KAuCdS2 (P2/c, No. 13) by HSE06 -> formation energy -0.80 eV atom⁻¹
Ga2B3N3As2 (Cm, No. 8) by WC (remark: doubtful: it includes the strain energy of another functional's geometry) -> formation energy -0.24 eV atom⁻¹
Hf2TiO6 (P42/mnm, No. 136) by r2SCAN+D3(BJ) -> formation energy -3.62 eV atom⁻¹
SrCa2Au (P4mm, No. 99) by PET-MAD-S 1.6 (machine-learned potential) -> formation energy -0.41 eV atom⁻¹
TiIr2RhAl4 (R-3m, No. 166) by LDA (remark: not the ground state; doubtful: it includes the strain energy of another functional's geometry) -> formation energy -0.83 eV atom⁻¹
MoRh4Pt4 (I4/mmm, No. 139) by r2SCAN+D3(BJ) (remark: doubtful: it includes the strain energy of another functional's geometry) -> formation energy -0.20 eV atom⁻¹
YMn2Ge2 (I4/mmm, No. 139) by HSE06 (remark: doubtful: it includes the strain energy of another functional's geometry) -> formation energy -0.34 eV atom⁻¹
TaNbAs4 (P2/m) by revTPSS (remark: doubtful: it includes the strain energy of another functional's geometry) -> formation energy -0.58 eV atom⁻¹
Hf4AlC3 (P63/mmc) by PBEsol -> formation energy -0.89 eV atom⁻¹
Ag4Al3InSe8 (C2) by HSE06 -> formation energy -0.72 eV atom⁻¹
TiCoNiZn (I-4m2, No. 119) by r²SCAN -> formation energy -0.33 eV atom⁻¹
Sr2Cu (I4/mmm, No. 139) by HSE06 (remark: doubtful: it includes the strain energy of another functional's geometry) -> formation energy 0.05 eV atom⁻¹
TaW2Mo (P4mm, No. 99) by PBEsol -> formation energy -0.11 eV atom⁻¹
TaTi3Cu3 (P6mm, No. 183) by r²SCAN -> formation energy -0.04 eV atom⁻¹
perovskite CaRuO3 by r²SCAN (remark: doubtful: it includes the strain energy of another functional's geometry) -> formation energy -2.05 eV atom⁻¹
DyCd2 (P6/mmm, No. 191) by PBEsol -> formation energy -0.37 eV atom⁻¹
ordered W3Se0.5S1.5 (Amm2, No. 38) by HSE06 (remark: doubtful: it includes the strain energy of another functional's geometry) -> formation energy 0.08 eV atom⁻¹
CoAgCu (C2/m) by MACE-MPA-0 (machine-learned potential) -> formation energy 0.22 eV atom⁻¹
Zn2Sn2PBi3 (C2, No. 5) by PET-OMAD-S (machine-learned potential) -> formation energy 0.05 eV atom⁻¹
CrFe3Co8 (Cm, No. 8) by MACE-MPA-0 (machine-learned potential) -> formation energy 0.05 eV atom⁻¹
HfZr3Nb (P-1, No. 2) by optB88-vdW (remark: doubtful: it includes the strain energy of another functional's geometry) -> formation energy 0.04 eV atom⁻¹
Ti2Ta (P6/mmm) by PBEsol -> formation energy 0.07 eV atom⁻¹
CaPt2GeSi (P4/nmm, No. 129) by vdW-DF3-opt2 (remark: doubtful: it includes the strain energy of another functional's geometry) -> formation energy -0.87 eV atom⁻¹
ordered CdS0.5Te0.5 (Pmn21, No. 31) by PET-OMAD-S+D3(BJ) (machine-learned potential) -> formation energy -0.45 eV atom⁻¹
ordered Sr0.5Ca2.5Sn5 (Amm2, No. 38) by r²SCAN -> formation energy -0.56 eV atom⁻¹
Hf3Ge2 (P4/mbm, No. 127) by HSE06 (remark: doubtful: it includes the strain energy of another functional's geometry) -> formation energy -0.78 eV atom⁻¹
SrHfPd2 (P4/mmm, No. 123) by HSE06 (remark: doubtful: it includes the strain energy of another functional's geometry) -> formation energy -0.72 eV atom⁻¹
Y2Rh2Zn (Immm, No. 71) by optB86b-vdW (remark: doubtful: it includes the strain energy of another functional's geometry) -> formation energy -0.78 eV atom⁻¹
Mg2Hf2ZnCd3 (Fmmm, No. 69) by HSE06 (remark: doubtful: it includes the strain energy of another functional's geometry) -> formation energy -0.03 eV atom⁻¹
K2PdTe2 (Immm, No. 71) by r²SCAN -> formation energy -0.95 eV atom⁻¹
K2CdGeSe3S (Cm, No. 8) by SCAN (remark: doubtful: it includes the strain energy of another functional's geometry) -> formation energy -0.95 eV atom⁻¹
ScHfCuGa (F-43m, No. 216) by MACE-MPA-0 (machine-learned potential) -> formation energy -0.35 eV atom⁻¹